DFT results

We ran r2SCAN on Ta5Mo2 [C2/m, no. 12] and found that its cell volume per atom is 17.3 Å3/atom.